Simulation summary

Formula & Symmetry & System & Method & Remark & Result \\
\hline
low-density a-InGaZnO$_4$ (ρ = 4.75 g/cm³) & - & O atom (bonded to 1 In, 1 Ga and 1 Zn; 2.91 Å from the defect) at an O vacancy holding two H (charge +2; as one H on metal and a hydroxyl; the missing O was bonded to 2 In, 1 Ga and 1 Zn; nearest metals Ga at 1.9 Å, In at 2.2 Å, In at 2.6 Å, Zn at 2.6 Å and Zn at 3.5 Å) & HSE06 on r2SCAN geometries & such values missed their lab check; a learned potential made the glass & ¹⁷O NMR quadrupolar coupling parameter C_Q 6.57 MHz \\
adsorbed CHCCHCHCHO on Mo(110) & - & - & detailed balance with unit sticking on optB88-vdW//rev-vdW-DF2 & the same calculation in rev-vdW-DF2 missed its lab check on binding energies & log10(k$_d$/s⁻¹) for desorption at 200 °C -42.9; log10(k$_d$/s⁻¹) for desorption at 300 °C -31.8; log10(k$_d$/s⁻¹) for desorption at 400 °C -24.0 \\
ScNi intermetallic & Pm$\bar{3}$m & - & PBEsol + Boltzmann transport & the same calculation in r2SCAN missed its lab check & resistivity due to electron-phonon scattering at 295 K 8.18 μΩ·cm; resistivity due to electron-phonon scattering at 373 K 10.5 μΩ·cm; resistivity due to electron-phonon scattering at 673 K 19.3 μΩ·cm \\
Si & - & point defect Co$_{\mathrm{Si}}$, charge -1, spin 1, about Cs symmetry, nucleus: Si with 4 Si at 2.34 to 2.36 Å, 5.93 Å from the atom with the most spin & HSE06 & the isotropic part lacks core polarization & isotropic part of the ²⁹Si hyperfine tensor -7.26 MHz; anisotropic HF interaction constant b for ²⁹Si (defined by A∥ = a + 2b) -0.85 MHz \\